Re2S3Se (Pm, monoclinic) / r2SCAN+rVV10 / DOS within ~0.4 eV of EF: 0.272 states/eV per atom
CuCo (P63/mmc, hexagonal) / LDA / DOS within ~0.4 eV of EF: 1.085 states/eV per atom / spin polarization P close to the Fermi level: -62.55 % / max. atomic spin moment ms: 1.537 μ_B
Rh5Ga2As (Pbam), +1.5% biaxial strain in the (100) plane / r²SCAN / DOS within ~0.4 eV of EF: 0.516 states/eV per atom
Sn2CuAu (P-3m1, trigonal), +2% equibiaxial strain in (0001) / PBEsol / DOS within ~0.4 eV of EF: 0.344 states/eV per atom / strain energy Es: 7.809 meV/atom / average in-plane stress (σxx + σyy)/2 (tensile > 0): 3.151 GPa
Bi8Se3Te (P3m1, trigonal) / LDA / DOS within ~0.4 eV of EF: 0.493 states/eV per atom
Mn2Cd3Te5 (R-3m, rhombohedral), non-spin-polarized / PBE / DOS within ~0.4 eV of EF: 0.842 states/eV per atom
Mo3TiSe4Te4 (P3m1, trigonal), +2% equibiaxial strain in (0001) / SCAN / DOS within ~0.4 eV of EF: 0.278 states/eV per atom
Ni3LiNa2O6 (P-1, triclinic), -4.5% equibiaxial strain in (010) / r²SCAN / DOS within ~0.4 eV of EF: 0.203 states/eV per atom / spin polarization P close to the Fermi level: 99.90 % / max. atomic spin moment ms: 0.864 μ_B
Sn2Si5 (Imma), on the lattice of Ge2Si5 / PBE / DOS within ~0.4 eV of EF: 0.133 states/eV per atom
Ti2HfCN2 (P3m1), +2% uniaxial strain along [0001] / PBE / DOS within ~0.4 eV of EF: 0.349 states/eV per atom / strain energy Es: 5.255 meV/atom / uniaxial stress σ (positive in tension): 7.803 GPa
NiFeO2 (P3m1, trigonal), -3.6% equibiaxial strain in (0001) / revPBE (remark: doubtful) / DOS within ~0.4 eV of EF: 0.699 states/eV per atom / spin polarization P close to the Fermi level: -67.68 % / max. atomic spin moment ms: 3.626 μ_B
WTaN2 (Cm, monoclinic), +1.6% equibiaxial strain in (001) / BLYP / DOS within ~0.4 eV of EF: 0.451 states/eV per atom
B6N5Sb (P-6m2, hexagonal) / r2SCAN+D3(BJ) / DOS within ~0.4 eV of EF: 0.094 states/eV per atom
CrTi2N3 (Immm, orthorhombic) / PBEsol / DOS within ~0.4 eV of EF: 0.401 states/eV per atom / spin polarization P close to the Fermi level: -9.85 % / max. atomic spin moment ms: 1.752 μ_B / relative energy E_rel (reference: C2/m ordering): -9.600 meV/atom
W2VN3 (R32, rhombohedral), R32 ordering, 67% unlike pairs / LDA / DOS within ~0.4 eV of EF: 0.488 states/eV per atom
InAgCs4H8 (Cmmm, orthorhombic) / WC (remark: doubtful) / DOS within ~0.4 eV of EF: 0.366 states/eV per atom
MnZnTe2 (Pmmm, orthorhombic), +0.75% equibiaxial strain in (010) / optB88-vdW / DOS within ~0.4 eV of EF: 0.246 states/eV per atom / max. atomic spin moment ms: 4.149 μ_B / strain energy Es: 0.988 meV/atom / average in-plane stress (σxx + σyy)/2 (tensile > 0): 0.802 GPa
VLi2Se2 (I222, orthorhombic) / r²SCAN / DOS within ~0.4 eV of EF: 0.206 states/eV per atom / spin polarization P close to the Fermi level: 75.10 % / max. atomic spin moment ms: 2.545 μ_B
VAl5 (R-3c), +2% biaxial strain in the (0001) plane, other dimensions held / PBE / DOS within ~0.4 eV of EF: 0.389 states/eV per atom / strain energy Es: 8.283 meV/atom / average in-plane stress (σxx + σyy)/2 (tensile > 0): 4.079 GPa
cubic VSrO3 (Pm-3m, cubic), moments aligned ferromagnetically / LDA / DOS within ~0.4 eV of EF: 0.310 states/eV per atom
CoVSi (Pnma, orthorhombic), [001]–[010] shear strain: +2.25% / PBEsol / DOS within ~0.4 eV of EF: 0.745 states/eV per atom / strain energy Es: 2.417 meV/atom / shear component of the stress tensor: 2.945 GPa
TiHf2NbO8 (Cmmm) / WC (remark: doubtful) / DOS within ~0.4 eV of EF: 0.310 states/eV per atom / spin polarization P close to the Fermi level: 53.17 %
SnSi5C2Ge4 (Pm), -1.5% biaxial strain in the (001) plane / WC / DOS within ~0.4 eV of EF: 0.202 states/eV per atom
ReMo2TiS8 (P-6m2, hexagonal), [11-20]–[1-100] shear strain: +4.5% / rev-vdW-DF2 (remark: doubtful) / DOS within ~0.4 eV of EF: 0.295 states/eV per atom
Ni12CoFeMn2 (I4/mmm, tetragonal) / PBEsol / DOS within ~0.4 eV of EF: 1.060 states/eV per atom / spin polarization P close to the Fermi level: -34.56 % / max. atomic spin moment ms: 3.215 μ_B
NbTaN2 (P-6, hexagonal) / RPBE / DOS within ~0.4 eV of EF: 0.135 states/eV per atom
Sn4Cu3Au4Pd (C2/m, monoclinic), at p = 1.5 GPa / PBEsol / DOS within ~0.4 eV of EF: 0.332 states/eV per atom
Ta2ZrHfSe8 (P2/m, monoclinic), (001)-plane biaxial strain: +4.5%, cell clamped out of plane / r2SCAN+D3(BJ) / DOS within ~0.4 eV of EF: 0.503 states/eV per atom / strain energy Es: 43.81 meV/atom / average in-plane stress (σxx + σyy)/2 (tensile > 0): 6.023 GPa
Pt6Si5 (P21/m, monoclinic), uniaxial strain ε = -1% along [010] / LDA / DOS within ~0.4 eV of EF: 0.168 states/eV per atom
HfNbTi2O8 (Cmm2), at 10 GPa / LDA (remark: doubtful) / DOS within ~0.4 eV of EF: 0.359 states/eV per atom
FeSnGe (Ima2, orthorhombic), ferromagnetic (001) planes stacked antiferromagnetically / r²SCAN / DOS within ~0.4 eV of EF: 0.290 states/eV per atom / max. atomic spin moment ms: 2.283 μ_B
WMo2N3 (P63/mmc), -0.8% biaxial strain in the (0001) plane / r²SCAN / DOS within ~0.4 eV of EF: 0.441 states/eV per atom